We ran PBEsol on HSE06 geometries on C on O's site next to La on Hf's site in HfZrO4 [Pc] (polar orthorhombic phase, Hf and Zr in alternate (001) planes, charge 0, spin 1/2, on the O site with 2 Hf and 2 Zr at a mean 2.19 Å, about C1 symmetry, nucleus: Zr with 6 O at 2.05 to 2.18 Å and 1 C at 2.59 Å, 2.59 Å from the atom with the most spin) (remark: this charge is never the stable one) and found that its ⁹¹Zr quadrupole coupling constant C_Q is -24.9 MHz and its spin density integrated over the atom's Voronoi cell is 0.077 electrons.
We ran DD-PBE0 on HSE06 geometries on the hydrogen–silicon complex (Hᵢ–Si_Zr) in baddeleyite (ZrO₂) (charge 0, spin 1/2, about C1 symmetry, nucleus: Zr with 7 O at 2.04 to 2.27 Å, 3.37 Å from the atom with the most spin) (remark: this charge is never the stable one) and found that its ⁹¹Zr quadrupole coupling constant C_Q is -15.5 MHz and its spin density integrated over the atom's Voronoi cell is 0.008 electrons.
We ran HSE06 hybrid DFT on the hydrogen–fluorine complex (Hᵢ–F_O) in ZrSiO₄ [I4₁/amd, #141] (charge -1, spin 1/2, about C1 symmetry, nucleus: Zr with 7 O at 2.19 to 2.35 Å and 1 F at 2.30 Å, with the most spin) (remark: not checked against measurements) and found that its ⁹¹Zr quadrupole coupling constant C_Q is -45.9 MHz and its electric field gradient asymmetry parameter is 0.63.